Simulation summary

According to r²SCAN, neutral V$_\text{Ga}$ in Hf$_2$GaC (hafnium gallium carbide) (space group R$\bar{3}$m, No. 166) (pure-element reservoirs, 28-atom supercell) has a formation energy of 2.31 eV.
At the r²SCAN+SOC level, ordered TaNiGe$_{0.5}$Si$_{0.5}$ (space group Pmc2$_1$, No. 26) shows a density of states within about 0.4 eV of the Fermi level of 0.543 states/eV per atom.
At the r²SCAN level, the (100) facet of Ba-Au compound BaAu (space group Pnma, No. 62) (8.3 Å thick film) shows a density of states within about 0.2 eV of the Fermi level of 0.771 states/eV per atom.
According to r²SCAN, ScNb$_2$Si$_2$ (scandium niobium silicide) (space group P4/mbm, No. 127) has a volume of 16.4 Å³ per atom.